[HISS] F on O's site in amorphous InGaZnO4 of low density (5.53 g/cm³), mean over sites (remark: a learned potential made the glass; not checked against measurements; a lower hop is often missed; one hop doesn't show how mobile it is; the sites that gave a value needn't be typical): minimum F jump barrier, charge state +1 = 1.58 eV
[r²SCAN] Aurivillius-phase strontium bismuth tantalate (space group Cmc2_1), Mn_i center (remark: a lower state may be missing): no. of unpaired e⁻ (charge +7) = 0.0, no. of unpaired e⁻ (charge +6) = 1, no. of unpaired e⁻ (charge +5) = 2, no. of unpaired e⁻ (charge +4) = 3, no. of unpaired e⁻ (charge +3) = 4, no. of unpaired e⁻ (charge +2) = 3
[rev-vdW-DF2] Al(EtCp) adsorbed on Al-terminated NiAl(100) (remark: an adsorbate's ring lies on the surface, and has nearly left its metal): shortest Al_ads–Al_surf distance = 2.58 Å, nearest-neighbour C_ads–Al_surf distance = 2.04 Å, d_max(C-C) within the adsorbate = 1.57 Å, Al–C bond length in the adsorbate = 2.00 Å
[RPBE//rev-vdW-DF2] Ir(C2H4)2(C5H7O2) on O-precovered Ir(211) (7.7 O per nm²), 1.82 nm² cell, acac: acetylacetonate (remark: the same calculation in rev-vdW-DF2 missed its lab check on clean surfaces): adsorbate binding energy (negative = attractive) = 0.12 eV